Calculated properties

GGA-PBEsol run on Mg3Zn3Se5Te (space group P3m1) finished: θD^el = 237.8 K
MACE-MPA-0 (machine-learned potential) run on ordered In0.25Ga0.75P0.5Sb0.5 (space group C2) finished: θD^el = 274.9 K
vdW-DF run on LiCuGa2Se4 (space group I-4) finished: θD^el = 232.5 K
PET-OMat-S (machine-learned potential) run on ordered Ga0.75Al0.25Sb0.5As0.5 (space group Fmm2) finished: θD^el = 288.9 K
GGA-PBEsol run on MgZn6O7 (magnesium zinc oxide) (space group R3m) finished: θD^el = 407.2 K
GGA-PBEsol run on ordered Mg0.25Cd0.25Zn0.5S (space group R3m) finished: θD^el = 297.8 K
GGA-PBEsol run on Mo4IrPt3 (space group Amm2) finished: θD^el = 445.3 K
HSE run on TaW2S4 (space group C2/m) finished: θD^el = 403.4 K
HISS run on intermetallic Pd2PtSn (space group P4/mmm) finished: θD^el = 300.9 K
GGA-PBEsol run on LaAlGa2O6 (lanthanum aluminum gallium oxide) (space group R-3) finished: θD^el = 514.5 K
MACE-MPA-0 (machine-learned potential) run on YAgTeSe (space group Cmm2) finished: θD^el = 205.8 K
DFT-LDA run on InBPAs (space group P3m1) finished: θD^el = 383.2 K
r²SCAN run on HfYB4 (hafnium yttrium boride) (space group Pmmm) finished: θD^el = 740.7 K
LC-ωPBE run on K2Pb2S3 (potassium lead sulfide) (space group C2/m) finished: θD^el = 155.3 K
GGA-PBEsol run on Li4CdN2 (lithium cadmium nitride) (space group R-3m) finished: θD^el = 510.9 K
GGA-PBEsol run on ordered Cd0.25Zn0.75O (space group Amm2) finished: θD^el = 306.6 K